DFT results

Q: What does r2SCAN+rVV10 give for a surface Cu atom (bonded to H and 8 Cu, and to Si of the adsorbate; 0.1 Å above the adsorbate-free surface's top heavy atom; Cu-Cu 2.45 to 2.68 Å, Cu-adsorbate Si 2.41 Å) beside reacted SiH4 (split into SiH2 (on Cu) and 2 × H (on Cu)) on pristine Cu(100) (coverage = 0.99/nm2) (remark: other products may be lower)?
A: The Cu-H bond distance is 1.67 Å.